Simulation summary

r2SCAN+rVV10 predicts that a freestanding HfO2 membrane with (111) faces and 5 cation layers, derived from the polar oIII polymorph (Pca2_1) (ε_biaxial = -3%, bare slab, polar axis ∥ [001], +/− faces defined by as-cut P) (remark: not checked against measurements; the film left that phase as it relaxed, and what it became depends on the search) has a surface excess stress per side of the slab, parallel to the 6.89 Å cell axis (negative if compressive) of 9.18 N/m, an excess stress per surface transverse to the 6.89 Å cell edge (positive values tensile) of 14.05 N/m and an excess shear stress per face along the 6.89 Å cell edge (absolute value) of 0.71 N/m.